Calculated properties

## rutile GeO2 [P42/mnm]
DFT-PBE results
lattice constant a: 4.486 Å
c: 2.908 Å
crystal density: 5.938 g/cm^3
mean nearest-neighbour distance: 1.901 Å
average distance from Ge to its 6 nearest neighbors: 1.916 Å
observed: a = 4.394, c = 2.852 Å (rutile), density = 6.24 g/cm³ (tetragonal)

## In3Ga2P3As2 [Imm2]
DFT (LDA) results
lattice constant a: 4.046 Å
cell length b: 4.047 Å
c: 28.79 Å
crystal density: 5.119 g/cm^3
mean nearest-neighbour distance: 2.451 Å
closest atom–atom distance: 2.383 Å